Calculations on an N dangling bond (backed by two Si and one Ga) near the interface of Si3N4 on the polar faces of GaN (1.3 Å into the amorphous Si3N4 from interface 1, the Ga face, (0001), of GaN against Si3N4, total charge 0, reaction: N-H + H′2 → N-H′ + HH′) with HISS (remark: one path at one site in one model; an end point may not be fully relaxed; more than one step, with one saddle converged; not checked against measurements) yield a forward reaction barrier of 1.28 eV.

With HISS, we obtain for a Si dangling bond (backed by three Si, a centre of the Pb family) near the interface of nitrided SiO2/Si(001) (1.0 Å into the Si from interface 1, total charge 0, reaction: Si• + H2 → Si-H + H) (remark: one path at one site in one model; the released atom ends up bonded, not free; the same calculation in HSE06 missed its lab check) a forward reaction barrier of 0.40 eV, a reverse barrier of 0.36 eV and a reaction energy of 0.04 eV.

With HSE06, we obtain for oxygen atom at a regular site near the amorphous SiO2/amorphous InGaZnO4 interface (2.2 Å into the amorphous InGaZnO4 from interface 1, total charge +1, reaction: O-H → H on another O, sought towards the channel's middle) (remark: one path at one site in one model; not checked against measurements) a forward reaction barrier of 0.52 eV.

Calculations on a regular In-O bond near the interface of amorphous Al2O3 on amorphous InGaZnO4 (2.0 Å into the amorphous InGaZnO4 from interface 1, total charge 0, reaction: In-O + H2O → In-OH + H-O) with r²SCAN+rVV10 (remark: one path at one site in one model; the bonds that change differ from those named; not checked against measurements) yield a forward reaction barrier of 0.26 eV, a reverse barrier of 0.41 eV and a reaction energy of -0.16 eV.

Calculations on Si dangling bond (two Si and one O back bonds) near the interface of HfO2 on Si(001) with a SiO2 interlayer (0.6 Å into the Si from interface 1, the upper (001) face of Si against SiO2, total charge 0, reaction: Si-H + H2O → Si-OH + H2) with r2SCAN (remark: one path at one site in one model; not checked against measurements) yield a forward reaction barrier of 3.27 eV.

With r²SCAN+rVV10, we obtain for regular Zn-O bond near the a-Al2O3/a-InGaZn4O7 interface (0.1 Å into the amorphous InGaZn4O7 from interface 2, total charge 0, reaction: Zn-O + H2 → Zn-H + H-O) (remark: one path at one site in one model; not checked against measurements) a forward reaction barrier of 0.91 eV, a reverse barrier of 0.96 eV and a reaction energy of -0.05 eV.

Calculations on a Ga dangling bond (backed by two As and one O) near the interface of Al2O3 on Ga-terminated GaAs(001) (0.8 Å into the GaAs from interface 1, the upper cation-terminated (001) face of GaAs against Al2O3, total charge +1, reaction: Ga-H + H on an anion → bare Ga + H2) with HISS (remark: one path at one site in one model; not checked against measurements) yield a forward reaction barrier of 0.86 eV, a reverse barrier of 0.02 eV and a reaction energy of 0.83 eV.

With HSE06, we obtain for a Ge dangling bond with two Ge and one Si back-bond near the SiO2/Si0.25Ge0.75(001) interface, the Si0.25Ge0.75 relaxed (0.5 Å into the Si0.25Ge0.75 from interface 2, total charge 0, reaction: Ge• + H2 → Ge-H + H) (remark: one path at one site in one model; the released atom ends up bonded, not free; the reactants have a lower arrangement; this method missed its lab check) a forward reaction barrier of 0.35 eV and a reaction energy of -0.67 eV.

Calculations on an As DB (AsGaIn back-bonded) near Al2O3/In0.5Ga0.5As(001) with As termination (1.3 Å into the In0.5Ga0.5As from interface 1, the upper As-terminated (001) face of In0.5Ga0.5As against Al2O3, total charge 0, reaction: As-H + HF → As-F + H2) with r2SCAN (remark: one path at one site in one model; an end point may not be fully relaxed; more than one step, with one saddle converged; the path dips below its start; not checked against measurements) yield a forward reaction barrier of 1.32 eV.

With HISS, we obtain for an O vacancy near the a-Al2O3/ZnO(11-20) interface (1.7 Å into the amorphous Al2O3 from interface 1, total charge +1, reaction: H in the O vacancy → the vacancy + H on a nearby anion) (remark: one path at one site in one model; not checked against measurements) a forward reaction barrier of 2.41 eV, a reverse barrier of 0.31 eV and a reaction energy of 2.09 eV.

With r2SCAN, we obtain for an Si2N• center near the Si4O5N2/Si(001) interface (4.6 Å into the amorphous Si4O5N2 from interface 2, total charge 0, reaction: N-H → bare N + H on a nearby anion) (remark: one path at one site in one model; not checked against measurements) a forward reaction barrier of 2.70 eV, a reverse barrier of 0.54 eV and a reaction energy of 2.16 eV.

Calculations on a regular O atom near the interface of amorphous Al2O3 on β-Ga2O3(-201) (1.9 Å into the amorphous Al2O3 from interface 2, total charge +1, reaction: O-H → H on another O, sought towards the channel's middle) with HISS (remark: one path at one site in one model; an end point may not be fully relaxed; not checked against measurements) yield a forward reaction barrier of 0.19 eV, a reverse barrier of 0.16 eV and a reaction energy of 0.03 eV.

With HSE06, we obtain for a Ge dangling bond bonded to two Si atoms and one Ge atom near the interface between SiO2 and fully relaxed Si0.75Ge0.25(001) (1.4 Å into the Si0.75Ge0.25 from interface 1, total charge 0, reaction: Ge• + H2 → Ge-H + H) (remark: one path at one site in one model; the released atom ends up bonded, not free; an end point may not be fully relaxed; the reactants have a lower arrangement; this method missed its lab check) a forward reaction barrier of 1.32 eV and a reaction energy of 0.41 eV.

With LC-ωPBE, we obtain for an undercoordinated Si atom with three C neighbours near the interface of 4H-SiC/SiO2 on the polar faces of the 4H-SiC (0.8 Å into the 4H-SiC from interface 1, the Si face, (0001), of 4H-SiC against SiO2, total charge 0, reaction: Si• + HF → Si-F + H) (remark: one path at one site in one model; the released atom ends up bonded, not free; more than one step, with one saddle converged; not checked against measurements) a forward reaction barrier of 1.40 eV and a reverse barrier of 3.32 eV.

With r²SCAN+rVV10, we obtain for near-interface V_O, amorphous Al2O3 on 1L MoS2 (1.5 Å into the amorphous Al2O3 from interface 1, total charge +1, reaction: H in the O vacancy → the vacancy + H on a nearby anion) (remark: one path at one site in one model; not checked against measurements) a forward reaction barrier of 2.56 eV, a reverse barrier of 1.29 eV and a reaction energy of 1.27 eV.

Calculations on a dangling bond of Si3≡Si• type near the Si(001)/Si2N2O interface (1.0 Å into the Si from interface 2, total charge 0, reaction: Si-H + HF → Si-F + H2) with r2SCAN (remark: one path at one site in one model; the bonds that change differ from those named; not checked against measurements) yield a forward reaction barrier of 1.55 eV, a reverse barrier of 2.10 eV and a reaction energy of -0.56 eV.